Computed values

ferroelectric orthorhombic hafnium oxide, C-on-O substitution next to a La-on-Hf substitution, most stable configuration of each charge state by hybrid DFT (HSE06) (remark: not checked against measurements) => change in formation energy at a hydrostatic volume change of -1.5% (charge -1, Fermi level at the valence band top) 356 meV, change in formation energy at a hydrostatic volume change of +1.5% (charge -1, Fermi level at the valence band top) -338 meV, change in formation energy at -2% biaxial strain in the (001) plane (charge -1, Fermi level at the valence band top) 410 meV, change in formation energy at +2% biaxial strain in the (001) plane (charge -1, Fermi level at the valence band top) -385 meV, change in formation energy at -1% strain under uniaxial stress along [100] (charge -1, Fermi level at the valence band top) 101 meV, change in formation energy at +1% strain under uniaxial stress along [100] (charge -1, Fermi level at the valence band top) -95 meV
hexagonal boron nitride, Be-on-B substitution, at the measured lattice, charge 0, spin 1/2, about C2v symmetry, nucleus: N with 2 B at 1.44 Å and 1 Be at 1.58 Å, with the most spin by hybrid DFT (HSE06) => isotropic ¹⁴N hyperfine coupling a 14.3 MHz, axial ¹⁴N hyperfine coupling b (A∥ = a + 2b) 22.7 MHz, quadrupole coupling eQVzz/h of ¹⁴N 4.47 MHz, field-gradient asymmetry η 0.72, net spin on the atom (in its Voronoi cell) 0.459 electrons, net s spin on the atom (in its PAW sphere) 0.011 electrons
SiH3SiH2 on the (211) surface of rhodium precovered with 5.6 chlorine atoms per nm², slab cell with a surface area of 1.07 nm² by rev-vdW-DF2 (remark: a bond is so stretched that an adsorbate may be little more than its pieces; an adsorbed state may be short-lived) => net Bader charge on the adsorbate 0.79 e, work function change on adsorption -0.42 eV, highest harmonic wavenumber of the adsorbate 2170 cm-1
activated complex in the gas-phase protolytic reaction between Sn(CH3)2F2 and HF that yields Sn(CH3)F3 and CH4, via the spin-singlet route by ωB97X-D3(BJ) => magnitude of the imaginary frequency 1116 cm-1, total Hirshfeld charge on the first reactant's atoms 0.14 e
aniline adsorbed on bare Ge(111), with adatoms and rest atoms (2×2), molecularly adsorbed at 0.60 per nm² by r²SCAN+rVV10 (remark: a bond of the surface opens) => deformation energy of the surface 0.75 eV, deformation energy of the adsorbate 0.06 eV, interaction energy of the deformed adsorbate and surface -1.67 eV, nonlocal dispersion term of the adsorption energy -0.39 eV
thermal ALD of Co on Co(0001) from Co(tmeda)Cl2, then CH3CH(CH3)OH, doses: 10 Pa for 2 s then 100 Pa for 10 s, with 5 s purges, tmeda: tetramethylethylenediamine by a mean-field microkinetic model on rev-vdW-DF2 (worse than guessing on published processes) (remark: this model missed its lab check; may miss an oxide, with no Hubbard U; the model has no sink for the precursor's carbon, so any that stays limits growth; no growth of Co; that may be false, as this functional puts deposition too far uphill) => net Co growth per cycle (300 °C) 0.00 atoms/nm², net Co growth per cycle (400 °C) 0.00 atoms/nm²
Se vacancy with added NH near the interface of amorphous HfO2 on monolayer WSe2, interface 1, 1.6 Å deep in the monolayer WSe2 by r²SCAN+rVV10 (remark: one site in one model; shallow levels aren't counted; the passivant doesn't stay bonded at the defect) => stable charge with the Fermi level at the VBM of monolayer WSe2 0.00 e, stable charge with the Fermi level at the CBM of monolayer WSe2 -2 e
atomic H adsorbed on Al/Cu-terminated θ-CuAl2(101) by r²SCAN+rVV10//rev-vdW-DF2 (remark: the same calculation in rev-vdW-DF2 missed its lab check) => formation energy (against H2(g)) -0.41 eV
first transition state in the aqueous cleavage of the Si-O bond of Si(OSiH3)2(CH3)-OSiH3 (a cluster model of a low-k organosilicate) by water (helped by F⁻), 3 further explicit waters, etchant at 1 mol/L, associative path; at this point: Si-O forms by B3LYP-D4/C-PCM => angle between the forming bond and the bond to the leaving group 175 degrees
fluorinated monoclinic ZrO2(001), with 7.5 bridging F per nm², etch step HCl(g) → Cl (on 1 Zr) + H (on 1 O) (HCl splitting its H-Cl bond, starting over Zr and O), A_cell = 1.07 nm² by rev-vdW-DF2//r²SCAN+rVV10 (remark: not checked against measurements) => adsorption energy before reaction (negative if bound) -0.24 eV, reaction energy (from the separated reactants to the product) -1.09 eV
bixbyite In2O3 in Ia-3, Os on In's site, charge +2, spin 3/2, on the In site with 6 O at a mean 2.18 Å, about S6 symmetry, nucleus: In with 6 O at 2.11 to 2.24 Å, 3.86 Å from the atom with the most spin, mean of 6 alike by DD-PBE0 on HSE06 geometries => quadrupole coupling eQVzz/h of ¹¹⁵In -139 MHz, net spin on the atom (in its Voronoi cell) 0.002 electrons
cubic Sc2O3 in Ia-3, Ar migration by the interstitial mechanism, path: the lowest for long-range travel, charge 0 by hybrid DFT (HSE06) (remark: not checked against measurements) => lowest principal value of the saddle's elastic dipole less the ground state's orientation average (positive if it expands the crystal) -9.9 eV, middle principal value of the saddle's elastic dipole less the ground state's orientation average (positive if it expands the crystal) 5.5 eV, highest principal value of the saddle's elastic dipole less the ground state's orientation average (positive if it expands the crystal) 10.1 eV
an extra Ir atom in amorphous TiSi2O6, charge +2, mean over cells' lowest sites by DFT (r2SCAN) (remark: this method missed its lab check; a learned potential made the glass) => distance from Ir to its nearest atom 1.92 Å
amorphous In-Ga-O with In:Ga = 2:1, In atom (bonded to 5 O; 3.63 Å from the defect) at an O vacancy holding one H (charge +1; as H on metal; the missing O was bonded to 2 In and 1 Ga; nearest metals Ga at 1.9 Å, In at 2.1 Å, In at 2.2 Å, In at 3.4 Å and In at 3.6 Å) by DFT (r2SCAN) (remark: such values missed their lab check, which had only other elements; a learned potential made the glass) => quadrupole coupling C_Q of ¹¹⁵In 309 MHz, field-gradient asymmetry η 0.22
water attack on cluster-modeled ZrO2 (Zr(OH)3-OZr(OH)3) with Zr-O bond rupture in aqueous solution, pure-water hydrolysis, 4 explicit water molecules added by r²SCAN-D4/SMD//B3LYP-D4 (remark: this method missed its lab check; the metal has fewer neighbors than in many solids, so may react far more easily than its film; the metal may hold too few waters; ωB97M-V's barriers on metals are below measured ones; forms with a further bridge, which can be much lower, were left out) => Gibbs energy barrier at 25 °C (largest rise from the reactants or any minimum reached first) 45.4 kJ/mol, log10 of the Eyring rate per bond in s⁻¹ (25 °C, in pure water) 4.8
gas-phase dissociation NbCl5(py)⁻ → NbCl5⁻ + pyridine, py: pyridine by ωB97M-V//ωB97X-D3(BJ) (remark: not checked against measurements) => dissociation energy at 0 K 0.80 eV